[DFT-r2SCAN] monoclinic ZnHf2As (P21/m): formation energy = -0.7 eV/atom
[DFT-r2SCAN] tetragonal ordered Ba0.2Sr0.8In (P4/mmm): formation energy = -0.5 eV/atom
[DFT-r2SCAN] hexagonal NiTiAs (P-62m): formation energy = -0.8 eV/atom
[DFT-r2SCAN] cubic Al20Cr2Gd (Fd-3m): formation energy = -0.1 eV/atom
[DFT-r2SCAN] orthorhombic Ir2PaEu (Pmmn): formation energy = -0.8 eV/atom
[r2SCAN+rVV10] tetragonal BiAu2La2 (P4/mbm): formation energy = -0.9 eV/atom
[DFT-r2SCAN] monoclinic Sn3AgBa3 (C2/m): formation energy = -0.7 eV/atom
[r2SCAN+rVV10] tetragonal BiIn2Mg2 (P4/mbm): formation energy = 0.0 eV/atom
[r2SCAN+U] Rb2NpF6 (P-31m): formation energy = -3.6 eV/atom
[r2SCAN+rVV10] monoclinic C14H11FN2O3 (Cc): formation energy = -0.2 eV/atom
[DFT-r2SCAN] orthorhombic Ga3V2Ti2 (Cmmm): formation energy = -0.3 eV/atom
[DFT-r2SCAN] ScFeAl5 (P4/mmm): formation energy = -0.4 eV/atom
[r2SCAN+U+rVV10] trigonal TiGa2F6 (P-3m1): formation energy = -2.8 eV/atom
[r2SCAN+rVV10] monoclinic C7H4FO5PZn2 (P21/c): formation energy = -0.9 eV/atom
[DFT-r2SCAN] orthorhombic Fe4ZrSc2Si4 (Immm): formation energy = -0.6 eV/atom
[DFT-r2SCAN] LaNiIr2 (R-3m): formation energy = -0.6 eV/atom